Calculated properties

1. the gas-phase abstraction Al(CH3CH(CH3)O)(CH3)2 + H → Al(CH3C(CH3)O)(CH3)2 + H2: ωB97X-D3(BJ) C-H distance (reacting bond in the first reactant) 1.11 Å, C-H Mayer bond order (reacting bond in the first reactant) 0.92, Hirshfeld charge on the Al in the first reactant 0.61 e, Hirshfeld charge on the C at the reaction site in the first reactant 0.03 e
2. amorphous Ta36Al54C10 (a-Ta36Al54C10), melted and then quenched: DFT-PBEsol (remark: a learned potential made the glass) density 8.52 g/cm³
3. bare Au(111), ordered monolayer of the carboxylic acid C12H24O2 (R-COOH → RCOO* + ½ H2, R = undecyl): optB88-vdW on rev-vdW-DF2 geometries (remark: this kind of calculation missed its lab check; without the herringbone reconstruction) packing density with the lowest energy per molecule (out of 3.92, 4.58 and 5.49) 5.49 molecules/nm²
4. Si (Fd-3m, No. 227), substitutional Hf on the Si site at a perfect screw dislocation, Burgers vector 1/2⟨110⟩, line along ⟨110⟩, core structure: glide set, reconstructed with a double period, one defect per 15.4 Å of line: DFT (r2SCAN) (remark: this method missed its lab check) binding energy to the dislocation (positive if they attract, charge 0) 1.69 eV
5. monoclinic HfO2 (P21/c), Os on Hf's site, charge +2, spin 1, about C1 symmetry, nucleus: Os with 7 O at 1.88 to 2.09 Å, part of the defect and with the most spin: DD-PBE0 on HSE06 geometries (remark: transition-metal guests' couplings missed their lab check; much of the isotropic part may be the PAW potential's error; the PAW potential made test molecules' isotropic parts too large; the orbital term is left out, and may be large; the isotropic part lacks core polarization) isotropic ¹⁸⁹Os hyperfine coupling a -326 MHz
6. SiMe3Cl adsorbed on bare tetragonal W2N(001), of the β-Mo2N type, coverage 0.68 per nm², reacted: split into SiCH3 (on W), 2 × CH3 (on W) and Cl (on W), 2 Si-C and 1 Si-Cl bonds opened: r2SCAN+rVV10 (remark: this method missed its lab check; the surface is metastable, as it has a lower form; other products may be lower) reactive adsorption energy from the gas (negative if exothermic) -3.63 eV
7. interstitial Si near the interface of HfO2/SiO2 on Si(001), 0.4 Å into the amorphous SiO2 from interface 2, the first interface of SiO2 with HfO2, bonded to 3 O + 1 Si at charge +2, bonded to 3 O + 1 Si at charge 0: hybrid DFT (HSE06) (remark: one site in one model; one charge is only metastable; includes a wider rearrangement of the stack; not converged with the cell's size; this method missed its lab check; includes rebonding) mass-weighted displacement ΔQ between the charge states (+2/0) 21.9 amu^½ Å
8. 4H-SiC (P63mc), S on C's site next to interstitial F, 4H polytype, charge 0, spin 1/2, on the hexagonal site of C, about Cs symmetry, nucleus: Si with 4 C at 1.88 to 1.92 Å, 5.79 Å from the atom with the most spin: hybrid DFT (HSE06) (remark: probably depends on the cell's size) net spin on the atom (in its Voronoi cell) 0.009 electrons, net s spin on the atom (in its PAW sphere) 0.003 electrons, net p spin on the atom (in its PAW sphere) 0.002 electrons, net d spin on the atom (in its PAW sphere) 0.001 electrons
9. bilayer of GaSe-type GaInS2 (S-Ga-In-S from the bottom) on ZrS2 in AbC AccA stacking, stacking sequence read from the bottom up, capital letters denote anions, lattice-matched by strain: rev-vdW-DF2 (remark: not checked against measurements) valence band maximum relative to the vacuum above -6.695 eV, conduction band minimum relative to the vacuum above -5.815 eV
10. reaction Pt(CH3)2(cod)* → Pt(cyclo[CH2CH2CHCHCH2CHCHCH])(CH3)2* + H* on Pt(111), cod: 1,5-cyclooctadiene: RPBE//rev-vdW-DF2 (remark: this method puts whole depositions too far uphill; an adsorbate's ring lies on the surface, and has nearly left its metal) reaction energy (each species adsorbed separately) -0.28 eV
11. second intermediate state on the reaction path for Ti–O bond rupture by H3PO4 in water-solvated Ti(OH)F2-OTi(OH)3 (cluster model for TiO2), 3 further explicit waters, etchant at 1 mol/L, a path on which the metal first binds the new group; at this point: with the bond whole and a new group other than water on the metal: ωB97M-V/SMD//B3LYP-D4 Ti-O Wiberg bond order (bond to the leaving group) 0.99, intrinsic atomic orbital charge on the central Ti 1.55 e, intrinsic atomic orbital charge on the leaving O -0.65 e
12. a free-standing (011) film of 8 cation layers cut from polar orthorhombic (Pca21) ZrO2, polar axis c, with 1 × (O replaced by NH) on each face per 38 Å² cell: LDA on r2SCAN+rVV10 geometries (remark: not checked against measurements; it may have no barrier to the lower form; sensitive to the arrangement of H; only metastable) vacuum level at the polarization's positive face minus that at its negative face -1.00 eV
13. isolated Ca atom on free-standing monolayer octahedral (1T) PtSe2 with one Pt site vacant, saddle-point geometry for through-sheet diffusion: r2SCAN+rVV10 height above the sheet's mid-plane -1.97 Å, Bader charge of Ca 1.47 e, Hirshfeld moment of Ca 0.00 μB, net spin moment 0.0 μB, shortest Ca-Pt distance 2.80 Å, shortest Ca-Se distance 2.94 Å
14. non-crystalline In–Ga–Zn oxide with [In]:[Ga]:[Zn] = 10:1:1, O atom (bonded to 4 In; to 3 In without the defect; 3.18 Å from the defect) at an O vacancy (charge 0; the missing O was bonded to 2 In and 1 Ga; nearest metals Ga at 1.5 Å, In at 1.6 Å, In at 2.3 Å, In at 3.2 Å and In at 3.5 Å): LAK on r2SCAN geometries (remark: such values missed their lab check; a learned potential made the glass) quadrupole coupling C_Q of ¹⁷O 2.04 MHz
15. gas-phase abstraction ScCp2Cl + H → ScCp2 + HCl: ωB97X-D3(BJ) Hirshfeld charge on the Sc in the first product 0.34 e, H-Cl distance (new bond in the second product) 1.28 Å, H-Cl Mayer bond order (new bond in the second product) 0.99
16. amorphous GaZnO_x (Ga/Zn = 5/1), Ga atom (bonded to 5 O; to 4 O without the defect; 2.79 Å from the defect) at an O vacancy (charge +2; the missing O was bonded to 3 Ga; nearest metals Ga at 1.5 Å, Ga at 2.0 Å, Ga at 2.8 Å, Ga at 3.0 Å and Ga at 3.4 Å): DFT (r2SCAN) (remark: not checked against measurements; a learned potential made the glass; without the cell's charged background, about 0.2 eV higher per unit of positive charge; with the core hole its sign may differ) initial-state Ga 1s binding-energy shift (relative to its element's mean in the defect-free film) -0.27 eV, initial-state Ga 1s binding-energy shift (relative to the same atom without the defect) -0.29 eV
17. TiB2 (P6/mmm, No. 191), vacancy-mediated Pt diffusion, substitutional on the Ti site, paired with V_Ti: RPBE on r2SCAN geometries (remark: not checked against measurements; may not be converged with the cell's size) solute-vacancy binding energy (positive if they attract) 0.66 eV
18. splitting of surface-bound SiI3OCH3 into adsorbed SiI2OCH3 and one iodine adatom on the silicon-terminated (10-12) face of NbSi2 precovered with 11.7 oxygen atoms per square nanometer, surface cell area 1.53 nm²: optB88-vdW//rev-vdW-DF2 (remark: the same calculation in rev-vdW-DF2 missed its lab check on clean surfaces' barriers; the surface itself rearranges; the layer has a lower arrangement that the search missed; the layer rearranges into a higher form than its reference, and a lower one may exist; may include a further rebuilding of the surface) activation barrier from the adsorbed reactant 0.51 eV
19. silicon dangling bond with two O back-bonds and one Si back-bond near the SiO2/Si(111) interface, 1.4 Å into the amorphous SiO2 from interface 1, total charge 0, reaction: Si• + HCl → Si-Cl + H: LC-ωPBE (remark: one path at one site in one model; the released atom ends up bonded, not free; an end point may not be fully relaxed; the path dips below its start; not checked against measurements) energy of the initial state relative to the neutral dangling bond alone and HCl in the gas 0.60 eV
20. dangling bond on an As atom bonded to two Ga and one As, near the interface of Al2O3 deposited on the As-terminated GaAs(001) surface, 1.2 Å into the GaAs from interface 1, the upper As-terminated (001) face of GaAs against Al2O3, total charge 0, reaction: As• + HF → As-F + H: LC-ωPBE (remark: one path at one site in one model; the dangling bond's spin starts on another atom; the released atom ends up bonded, not free; an end point may not be fully relaxed; the path dips below its start; not checked against measurements) energy of the initial state relative to the neutral dangling bond alone and HF in the gas -0.43 eV
21. Ag (Fm-3m), interstitial F at the 1/2⟨110⟩ edge dislocation, Burgers vector 1/2⟨110⟩, line along ⟨112⟩, glide plane (111), one defect per 9.9 Å of line: DFT-PBEsol (remark: the same calculation in r2SCAN missed its lab check) binding energy to the dislocation (positive if they attract) 0.77 eV
22. amorphous SiO2 with a surface OH density of 4.1 nm⁻², band of the Si-O stretch of O bonded to Hf and Si (mixed with the symmetric Hf-O stretch of O bonded to Hf and Si; the highest in wavenumber of 3 such; one mode per cell) at the reacting site after the step O-H* + (O)2HfCl2* → (O)3HfCl* + HCl (earlier: HfCl4 binds at O-H and loses Cl as HCl, then the grafted group loses Cl as HCl to another O-H), cell area 1.5 nm²: r2SCAN+rVV10 (remark: such values missed their lab check in r2SCAN+rVV10; one small patch, and a learned potential made the glass; the product may have lower forms) harmonic wavenumber 1096 cm-1, harmonic wavenumber with D in place of H 1096 cm-1
23. cubic Y2O3, Sb_Y, 6-coordinate Y site, mean Y–O bond length 2.28 Å, spin-only moments 0 μB (charge -2) and 1 μB (charge -3): HISS (remark: it has rearranged away from the named sites; one charge is never the lowest (negative U); one vibration describes it poorly; from an extrapolated curve; such barriers missed their lab check, and real ones can be far lower) Marcus capture barrier (electron capture at charge -2) 0.38 eV
24. reaction of the OH⁻ anion with Al(NH2)2(NH3)–NHAl(NH2)2(NH3) (model compound for AlN) that cleaves the Al–N linkage in water, 3 more waters included explicitly, 1 mol dm⁻³ etchant, proceeds by hydrolysis: ωB97M-V/C-PCM//B3LYP-D4 (remark: this method missed its lab check; a structure keeps a stray imaginary mode; includes the metal's uptake of water; the metal may hold too few waters; forms with a further bridge, which can be much lower, were left out) Gibbs energy of the reactant complex relative to the separated reactants (25 °C) -102.3 kJ/mol
25. clean InAs(110), etch step CH3Cl(g) → CH3 (on 1 As) + Cl (on 1 In) (CH3Cl breaking its C-Cl bond), 1.57 nm² surface cell: r2SCAN+rVV10 (remark: not checked against measurements) adsorption energy before reaction (negative if bound) -0.54 eV, reaction energy (from the separated reactants to the product) -1.47 eV
26. clean AlN(10-10), ordered monolayer of the amine C6H7N (R-NH2 → RNH2*, R = phenyl), grafting density 4.32 molecules/nm², 2 per simulation cell: optB88-vdW on rev-vdW-DF2 geometries (remark: this kind of calculation missed its lab check; such changes were mostly too negative; protons moved, so the layer isn't quite the equation's product) change in work function on coating (the step in the vacuum level, with no band bending) -0.46 eV
27. (010)-oriented α-phase MoO3 (initially adsorbate-free) with 2 F substituted per O removed, at 5.4 O removed per nm², reaction O(surface) + 2 HF(g) → 2 F(surface) + H2O(g), 1.29 nm² surface cell: RPBE//r2SCAN+rVV10 (remark: not checked against measurements; a rebuilt layer, which a real surface needn't reach; the slab may be too thin) mean reaction energy (from 3.1 per nm² up to this coverage) -0.41 eV
28. HfSiO4 (I41/amd, No. 141), Si_Hf-F_O associate, charge 0, C1 symmetry, local vibrational mode: the only one, mainly a stretch of Si-F, in a phonon gap: PBEsol at r2SCAN's lattice (remark: its lab check passed, but had no case like this) harmonic wavenumber 787 cm-1
29. cubic SrTiO3 (Pm-3m, No. 221), Rh_Ti: r2SCAN with HSE06 band edges zero phonon line (electron capture at charge 0) 1.89 eV, relaxation energy (electron capture at charge 0) 0.64 eV, mean phonon energy (electron capture at charge 0) 83 meV, lower bound on the Huang Rhys factor (electron capture at charge 0) 7.7, classical barrier to nonradiative capture (electron capture at charge 0) 0.60 eV, emission width at 300 K (electron capture at charge 0) 0.57 eV
30. reaction step from Al(CH3)3* and WO2Cl2* to Al(CH3)3Cl* and WO2Cl* on the W(110) facet: r2SCAN+rVV10//rev-vdW-DF2 (remark: the same calculation in rev-vdW-DF2 missed its lab check; a pose with a barely broken bond is lower; close to its periodic image, so may depend on the cell's size; only an estimate, as no saddle converged; further bonds break past the saddle) activation barrier from the separately adsorbed reactants 1.90 eV
31. Ru(0001) covered by a quarter monolayer of hcp-hollow O in a (2×2) structure, band of the skeletal bend at N bonded to two C and two Ru (mixed with the antisymmetric Ru-N stretch of N bonded to two C and two Ru; the 2nd highest in wavenumber of 3 such; one mode per cell) at the reacting site after the step Ti(NMe2)4 → Ti(NMe2)3* + NMe2*, cell area 1.0 nm²: r2SCAN+rVV10 (remark: the product may have lower forms) share of the named motion in the band 28 %
32. anatase TiO2 (I41/amd, No. 141), Co_Ti, μ_tot(q = +2) = 3 μB, μ_tot(q = +1) = 2 μB, q = +2 in a metastable atomic configuration: hybrid DFT (HSE06) (remark: the same atoms are lower as another defect; such values missed their lab check) effective phonon energy (charge +2, along the +2/+1 configuration coordinate) 35 meV, relaxation energy (charge +1, from the geometry of charge +2) 1.06 eV, Huang Rhys factor (charge +1, from the geometry of charge +2) 24, effective phonon energy (charge +1, along the +2/+1 configuration coordinate) 39 meV, emission width at 0 K (electron capture at charge +2) 0.53 eV